DFT results

r2SCAN run on Rb2PtAs2 [Pnma] finished: magnetic moment per atom = 0.00 Bohr magnetons per atom
r2SCAN+rVV10 run on rhombohedral BaNi2V2O8 (barium nickel vanadate) [#148] finished: magnetic moment per atom = 0.00 Bohr magnetons per atom
r2SCAN+rVV10 run on tetragonal BaRaTe4 [#97] finished: magnetic moment per atom = 0.00 Bohr magnetons per atom
HSEsol run on cubic Cd3HgTe4 [#215] finished: magnetic moment per atom = 0.00 Bohr magnetons per atom
r2SCAN run on NaMgBi [P4/nmm] finished: magnetic moment per atom = 0.00 Bohr magnetons per atom
r2SCAN run on orthorhombic BiPd [#63] finished: magnetic moment per atom = 0.00 Bohr magnetons per atom
r2SCAN run on tetragonal AlNaSiS4 [#82] finished: magnetic moment per atom = 0.00 Bohr magnetons per atom
r2SCAN run on monoclinic ReNbLaO6 [#12] finished: magnetic moment per atom = 0.00 Bohr magnetons per atom
HSE06 run on LiAlP2O7 [P21] finished: magnetic moment per atom = 0.00 Bohr magnetons per atom
PBE run on LaNi4Si [Cmmm] finished: magnetic moment per atom = 0.00 Bohr magnetons per atom
r2SCAN run on rhombohedral HfBaP2 [#166] finished: magnetic moment per atom = 0.00 Bohr magnetons per atom
r2SCAN run on orthorhombic NaIO4 (sodium metaperiodate) [#30] finished: magnetic moment per atom = 0.00 Bohr magnetons per atom